Simulation summary

Formula; Case; Theory; Remark; Result
α-quartz GeO2; point defect Al_i, at the energy minimum of the migration path; r2SCAN meta-GGA; not checked against measurements; "lowest eigenvalue of the elastic dipole tensor in charge state +1, with the Fermi level at the VBM (positive for lattice expansion) 5.1 eV; intermediate principal value of the elastic dipole tensor (positive = expansive) for charge state +1, Fermi level at the VBM 6.2 eV; largest principal value of the elastic dipole tensor in charge state +1 with the Fermi level at the VBM (positive for lattice expansion) 9.1 eV"
4H-SiC; Sc_Si–Mg_Si complex, most stable geometry for each charge state; HSE06 hybrid DFT; "the spin is unsure; not checked against measurements"; "lowest principal value of the force dipole tensor at defect charge q = 0 (positive when it dilates the crystal) 20.7 eV; second-largest principal component of the elastic dipole tensor for charge state 0 (positive if the defect expands the lattice) 26.1 eV; maximum eigenvalue of the elastic dipole tensor Pij for q = 0 (positive = expansive) 26.8 eV"